DFT results

gallium zinc oxide (amorphous, 1 Ga per 1 Zn), O atom (bonded to 1 Ga and 3 Zn; 3.99 Å from the defect) at interstitial H (charge +1; as a hydroxyl; nearest metals Zn at 2.4 Å, Ga at 2.4 Å, Zn at 2.4 Å, Ga at 2.6 Å and Zn at 3.0 Å) by HSE06 on r2SCAN geometries (remark: such values missed their lab check; a learned potential made the glass) -> quadrupole coupling C_Q of ¹⁷O 4.10 MHz
Ge monolayer on Si(001)-(2×1), bare except at the reaction site, reaction Ge2H5* → GeH2* + GeH3* (decomposition of an adsorbed fragment; the group's GeH3 moves to a surface Ge atom that is three or more bonds from its site, and its Ge atom bonds to a surface Ge atom that is bonded to its site) at the two atoms of one dimer (Ge-Ge2H5 and Ge-H), 2.36 nm² surface cell by HSE06-D3(BJ)//r2SCAN+rVV10 (remark: not checked against measurements; other bonds change too; the reference surface relaxed to a lower form) -> reaction energy -0.66 eV